{"compound": "the aqueous cleavage of the Hf-O bond of Hf(OH)3-OTi(OH)3 (a cluster model of doped or mixed HfO2) by F⁻", "system": "3 further explicit waters, etchant at 1 mol/L, a path on which the metal first binds the new group", "method": "r2SCAN-D4/SMD//B3LYP-D4", "remark": "this method missed its lab check; includes the metal's uptake of water; the metal may hold too few waters; forms with a further bridge, which can be much lower, were left out", "product-complex free energy at 25 °C, referenced to the free reactants [kJ/mol]": -44.2}
{"compound": "gas-phase dissociation HfCl2(NMe2) → HfCl2 + NMe2", "method": "B2GP-PLYP-D3(BJ)//ωB97X-D3(BJ)", "remark": "not checked against measurements; spin-contaminated", "bond dissociation energy at 0 K [eV]": 4.21}
{"compound": "Si₃₆N₂₂C₂₈H₅₄ model of a-SiCN:H at 39 at% H", "system": "reaction Si-CH3 + H2 → Si-H + CH4 of one molecule with one Si-CH3 bond, pre-reaction complex at one representative 1.87 Å Si–C bond, attacked Si coordinated by 2 N and 2 C, leaving C by 3 H and 1 Si at 107°, 111° and 115° to that bond", "method": "r2SCAN+rVV10", "remark": "the glass is a bond-switching model", "separation between the Si under attack and the departing C [Å]": 1.87, "Si(attacked)–H(attacking, from the molecule) distance [Å]": 4.30, "distance between the molecule's attacking and transferred hydrogen atoms [Å]": 0.75, "internuclear distance r from the migrating H to the leaving-group C [Å]": 5.38}
{"compound": "reaction Hacac* → acac* + H* on Si-terminated IrSi(011) (axes b < a < c)", "system": "Hacac: acetylacetone (enol), acac: acetylacetonate", "method": "rev-vdW-DF2", "O-H bond length in the transition state (breaking bond) [Å]": 1.26, "magnitude of the imaginary vibrational wavenumber at the saddle point, slab kept rigid [cm⁻¹]": 813, "net Bader charge of the adsorbate at the transition state [e]": -1.10, "zero-point vibrational energy correction to the forward reaction barrier [eV]": -0.17}
{"compound": "[CoCl(H₂O)₅]⁺(aq)", "system": "octahedral structure, 2S + 1 = 4", "method": "B3LYP-D4/C-PCM with no outer waters", "Co–Cl bond distance [Å]": 2.375, "shortest Co–O(water) distance [Å]": 2.139, "maximum Co–O(water) bond length [Å]": 2.157}
{"compound": "a free-standing (001) film of 6 cation layers cut from monoclinic (P21/c) HfO2", "system": "2×1 cell, bare, doped with 2 La for Hf and 1 O vacancy per 53 Å² cell, dopants in the middle layers", "method": "one-shot HSE06 on r2SCAN+rVV10 orbitals and geometries", "remark": "not checked against measurements; the doped film is only metastable", "La solution energy with hexagonal La₂O₃ as reactant and monoclinic HfO₂ as product [eV per La]": 0.953}
{"compound": "TiSi₂", "space_group": "Fddd", "system": "Si vacancy defect, a < b < c", "method": "PBEsol + dilute-defect thermodynamics", "remark": "the same calculation in r2SCAN missed its lab check on diffusion in compounds", "effective formation energy at 300 °C in the stoichiometric crystal [eV]": 2.73, "effective formation energy at 300 °C with 0.2 at.% excess Si [eV]": 3.67, "effective formation energy at 300 °C with 0.2 at.% excess Ti [eV]": 1.88}
{"compound": "aqueous acid–base equilibrium [Ta(C₄H₄O₆)(OH)₃(H₂O)] ⇌ [Ta(C₄H₃O₆)(OH)₃]⁻ + H⁺ + H₂O", "system": "ligand, in any protonation state: L-tartrate", "method": "ωB97M-V/C-PCM//B3LYP-D4 with no outer waters and a literature proton hydration energy", "remark": "the same calculation in ωB97M-V/SMD missed its lab check", "acid ionization constant (pK_a) at 25 °C": -2.8}
{"compound": "InGaZnO₄ (amorphous)", "system": "Zn atom (bonded to 4 O; 3.65 Å from the defect) at an O vacancy (charge 0; the missing O was bonded to 1 Ga and 2 Zn; nearest metals Zn at 1.6 Å, Ga at 1.7 Å, Zn at 1.8 Å, Zn at 2.7 Å and Zn at 3.3 Å)", "method": "HSE06 on r2SCAN geometries", "remark": "such values missed their lab check; a learned potential made the glass", "QCC C_Q for Zn-67 [MHz]": -21.8}
{"compound": "amorphous HfO₂ surface with an OH density of 6.7 nm⁻²", "system": "reaction O-H* + HfCp(NMe2)3 → O-Hf(C5H5)(NMe2)2* + HNMe2 (HfCp(NMe2)3 = (cyclopentadienyl)tris(dimethylamido)hafnium) at a full inhibitor layer of HCOOH (bound by HCOOH + OH* → CHO2* + H2O; 6.7 per nm²), less one molecule per cell,, 1.19 nm² periodic slab, gas held at 10 Pa", "method": "transition-state theory on rev-vdW-DF2//r2SCAN+rVV10", "remark": "not checked against measurements; a lower path may exist; a surface atom is drawn up, over an unknown barrier; from a constrained structure, not a true saddle; one patch of a glass that a learned potential made; other bonds change too; the top may be a constrained point on the way into the layer; with estimated vibrations", "common logarithm of the net per-site reaction rate in s⁻¹ at 150 °C, competition from other reactions ignored": -22.9, "common logarithm of the net per-site reaction rate in s⁻¹ at 250 °C, competition from other reactions ignored": -19.9, "common logarithm of the net per-site reaction rate in s⁻¹ at 350 °C, competition from other reactions ignored": -17.8}
{"compound": "anatase-type TiO₂ containing 1 oxygen vacancy and 2 Ti-site Ga for every 12 formula units", "system": "lowest-energy configuration in the search, zero-stress geometry, symmetry C2/m, a ≤ b along the parent anatase axes", "method": "DFT (LDA)", "remark": "the same calculation in r2SCAN+rVV10 missed its lab check", "polar soft-mode frequency ωSM along a [cm⁻¹]": 272, "ω_soft (E ∥ b) [cm⁻¹]": 114, "c-axis soft-mode frequency [cm⁻¹]": 317, "soft-mode dielectric strength normalised to the sum over all polar phonons (E ∥ a)": 0.43, "Δε_soft/ε_ion along b": 0.12, "fractional soft-mode contribution to ε_ion along c": 0.20}
{"compound": "gas-phase dissociation GeMe3Cl⁺ → GeMe2Cl + CH3⁺", "method": "ωB97M-V//ωB97X-D3(BJ)", "remark": "not checked against measurements", "dissociation energy at 0 K [eV]": 3.62}
{"compound": "the (33-62)[1-100] symmetric tilt grain boundary in hcp Ru", "method": "DFT (r2SCAN)", "remark": "this method missed its lab check", "grain-boundary energy γGB [J m⁻²]": 1.936, "area-normalized excess volume [Å]": 0.29}
{"compound": "reactant complex (RC) for the ligand-exchange reaction WOF₄ + Al(CH₃)₃ → WO(CH₃)F₃ + Al(CH₃)₂F in the gas phase", "system": "S = 0", "method": "ωB97M-V//ωB97X-D3(BJ)", "remark": "not checked against measurements", "298 K enthalpy referenced to the isolated reactants [kJ/mol]": -22.9}
{"compound": "NiSi", "space_group": "Pnma", "system": "freestanding 0.51 nm (100) film, 8 atomic layers thick, terminated on each side by Si 0.87 Å above the next Ni plane before relaxation, current in the [010] direction at 300 K", "method": "DFT (r2SCAN)", "remark": "not checked against measurements", "ballistic electrical conductance per unit transverse length [G₀/nm]": 6.09, "conductance per unit cross-section in the ballistic limit [×10¹⁵ S/m²]": 0.923, "ballistic G/A as a fraction of the bulk value": 1.63, "(σ/τ)/(σ/τ)_bulk at equal constant τ": 1.17}
{"compound": "bimolecular surface reaction of N(CH₃)₂ and H₂O adsorbates to HN(CH₃)₂ and OH adsorbates on the (110) face of tungsten", "method": "harmonic transition-state theory on optB88-vdW//rev-vdW-DF2", "remark": "the same calculation in rev-vdW-DF2 missed its lab check on barriers", "base-10 logarithm of the per-site forward rate constant in s⁻¹ at 200 °C and unit coverages": 8.2, "base-10 logarithm of the per-site forward rate constant in s⁻¹ at 300 °C and unit coverages": 9.0, "base-10 logarithm of the per-site forward rate constant in s⁻¹ at 400 °C and unit coverages": 9.5, "log10(k_rev/s⁻¹) at 300 °C, per site at unit coverages": 4.9}
{"compound": "the gas-phase reaction ZnH → Zn + H", "method": "ωB97M-V//PBE0-D3(BJ)", "DH_298 (bond dissociation enthalpy) [kJ/mol]": 92.0, "ΔG (298 K, 1 bar) [kJ/mol]": 71, "ΔG (500 K, 1 bar) [kJ/mol]": 55, "ΔG (700 K, 1 bar) [kJ/mol]": 40}
{"compound": "the reaction SiBr2I* → SiBrI* + Br* on Si-terminated TaSi2(10-12)", "method": "rev-vdW-DF2", "remark": "not checked against measurements", "ΔE of reaction with adsorbates at infinite separation [eV]": -0.26}
{"compound": "yttrium–titanium co-doped tetragonal ZrO₂ (P42/nmc), on 12.5% and 6.25% of cation sites respectively, with 3.12% of O sites vacant as compensation", "system": "relaxed lattice parameters and positions (zero stress), one Zr₂₆Y₄Ti₂O₆₂ SQS, no configurational averaging", "method": "DFT (LDA)", "remark": "not checked against measurements; the cell is held, and may deform if free", "⟨ε∞⟩": 5.49}
{"compound": "(0001)-oriented α-Al₂O₃ with a hydroxylated surface (15.3 bridging OH sites/nm²)", "system": "band of the Mo-O stretch of O bonded to Al and Mo (one mode per cell) at the reacting site after the step O-H* + MoF6 → O-MoF5* + HF, in-plane cell area of 1.4 nm²", "method": "DFT-PBEsol", "remark": "not checked against measurements; the product may have lower forms", "IR intensity per cell from the dynamic dipole normal to the surface [km/mol]": 160}
{"compound": "Si on Al's site in a stack of amorphous Al2O3 between Ru(0001) electrodes", "system": "2.4 Å from the electrode's outer plane at interface 1, at a site bonded to 3 O + 2 Ru, 10.5×10¹³ per cm²", "method": "DFT (r2SCAN)", "remark": "one site in one model", "change in the electrode's Bader electron count caused by the defect": -0.24, "nearest-neighbour distance of the Si atom (Si–O) [Å]": 1.68, "Q_Bader(Si) [e]": 2.12}
{"compound": "Zr(NEtMe)4 adsorbed on Si(111), with one CH3 on each top Si atom", "system": "coverage 0.65 per nm², intact", "method": "ωB97M-V//r2SCAN+rVV10", "remark": "not checked against measurements", "E_slab+ads − E_slab − E_ads,free [eV]": -0.76}
{"compound": "the aqueous cleavage of the Si-H bond of SiH(GeH3)2-H (a cluster model of SiGe) by HF", "system": "3 further explicit waters, etchant at 1 mol/L, associative path", "method": "ωB97M-V/C-PCM//B3LYP-D4", "remark": "this method missed its lab check", "activation free energy at 25 °C (largest rise from the reactants or any earlier minimum) [kJ/mol]": 99.4, "log10(k_Eyring/s⁻¹) per bond at 25 °C with 1 mol/L etchant": -4.6}
{"compound": "clean (111) surface of copper", "system": "tetrakis(ethylmethylamido)hafnium adsorbed on a full inhibitor layer of ethanol (bound by EtOH → C2H5O* + ½ H2; 4.7 per nm²), A = 1.48 nm² per cell", "method": "optB88-vdW//r2SCAN+rVV10", "remark": "not checked against measurements", "molecular ΔE_ads (negative for binding) [eV]": -0.97}
{"compound": "β-Ga2O3", "space_group": "C2/m", "system": "Mn on Ga's site, on the Ga site with 6 O neighbours at a mean 2.00 Å, net spin 4 μB at charge 0 and 5 μB at charge -1", "method": "DFT (r2SCAN)", "remark": "such energies were too low in their lab check", "optical ionization energy (vertical) for electron detrapping from charge -1 [eV]": 1.38}
{"compound": "reaction CH3C* → CH3* + C* on Si-terminated TiSi(210) (axes b < c < a)", "method": "harmonic transition-state theory on r2SCAN+rVV10//rev-vdW-DF2", "remark": "the same calculation in rev-vdW-DF2 missed its lab check on barriers; the surface itself rearranges", "log10(k_rev/s⁻¹) at 300 °C, per site at unit coverages": 3.2}
{"compound": "gas-phase DEA channel RuH(PF₃)₂ + e⁻ → RuH(PF₃)⁻ + PF₃", "method": "B2GP-PLYP-D3(BJ)//ωB97X-D3(BJ)", "remark": "not checked against measurements", "thermodynamic threshold energy at 0 K [eV]": 0.47}
{"compound": "α-cristobalite SiO2(101) with 4.9 single silanols per nm²", "system": "reaction O-Mg(C5H5)* + H2O → O-Mg(OH)* + CpH (co-reactant's ligand exchange; following O-H* + MgCp2 → O-Mg(C5H5)* + CpH; the grafted Mg is bonded to one O and one OH of the surface), 1.63 nm² cell", "method": "rev-vdW-DF2//r2SCAN+rVV10", "remark": "not checked against measurements", "adsorption energy prior to reaction, negative for binding [eV]": -0.93, "E(separated products) − E(separated reactants) [eV]": -0.21, "energy of the adsorbed products relative to the separated reactants, before desorption [eV]": -0.80, "E_des of the gaseous product [eV]": 0.60}
{"compound": "amorphous In-Zn-O with In:Zn = 1:2", "system": "In atom (bonded to 6 O; 3.82 Å from the defect) at interstitial H (charge -1; as a hydroxyl; nearest metals Zn at 2.4 Å, Zn at 2.5 Å, In at 2.6 Å, In at 2.6 Å and In at 2.8 Å)", "method": "HSE06 on r2SCAN geometries", "remark": "such values missed their lab check, which had only other elements; a learned potential made the glass; it may ionize in a larger cell; metals trap two of the electrons, and in HSE06 such forms are almost never as stable as charge +1; includes a lasting rearrangement of the glass", "indium-115 quadrupolar coupling C_Q [MHz]": 314}
{"compound": "C₃H₄N₂(aq) ⇌ H⁺(aq) + C₃H₃N₂⁻(aq)", "system": "ligand, in any protonation state: pyrazole", "method": "DLPNO-CCSD(T)/CBS//B3LYP-D4 plus ωB97M-V/SMD solvation with no outer waters and a literature proton hydration energy", "remark": "the same calculation in ωB97M-V/SMD missed its lab check; the method's mean absolute error on like measurements is 3.2 log units", "acid ionization constant (pK_a) at 25 °C": 19.5}
{"compound": "wurtzite CoO(0001) with 5.7 bridging OH per nm² (a model of cobalt's native oxide), carrying the product of MoCl5 → MoCl4* + Cl*", "system": "reaction MoCl4* + H2 → MoHCl3* + HCl, 1.40 nm² periodic slab, gas held at 10 Pa", "method": "transition-state theory on rev-vdW-DF2//r2SCAN+rVV10", "remark": "not checked against measurements; other bonds change too; the precursor's own reaction is doubtful; this method nearly closes the oxide's gap", "EA (Arrhenius) for volatile product desorption at 250 °C [eV]": 0.82, "log10 of the desorption rate constant of the gaseous product in s⁻¹ at 250 °C": 7.6}
{"compound": "180° domain wall on the (101̄0) plane in wurtzite BN", "system": "IDB* (zigzag) inversion domain wall, biaxial strain -4% normal to the polar axis", "method": "DFT-PBEsol", "remark": "not checked against measurements; the path didn't fully converge", "Peierls energy barrier for one-step translation of the whole domain wall [mJ/m²]": 1775.9}